DFT results

Br5Ca2IK2 (Amm2); DFT-r2SCAN; ΔEf: -2.2 eV/atom
Mn5Ni (P-62m); DFT-r2SCAN (remark: doubtful: a missing or small moment may come from starting with too little spin, or none); ΔEf: 0.4 eV/atom
TaW3 (Cmcm); vdW-DF-cx; ΔEf: -0.1 eV/atom
Al2AsGaP2 (Imm2); mBEEF; ΔEf: -0.6 eV/atom
RbBiSTe (R3m); PET-OMAD-S (machine-learned potential); ΔEf: -0.7 eV/atom
CuNb5 (P4/mmm); DFT-HSE06; ΔEf: 0.1 eV/atom
Br3Cs5FH (Cm); DFT-r2SCAN; ΔEf: -1.9 eV/atom
IrNb6Pt (Pm-3); DFT-r2SCAN; ΔEf: -0.5 eV/atom
W4Si3C (Fmm2); DFT (LDA) (remark: doubtful: it includes the strain energy of another functional's geometry); ΔEf: 0.1 eV/atom
Ca3Mg3Zn2 (P-62m); DFT-r2SCAN; ΔEf: -0.1 eV/atom
IrSi2Y2 (P4/mbm); AM05; ΔEf: -1.0 eV/atom
Ge12Si3Sn (P3m1); PET-OMAD-S (machine-learned potential); ΔEf: 0.0 eV/atom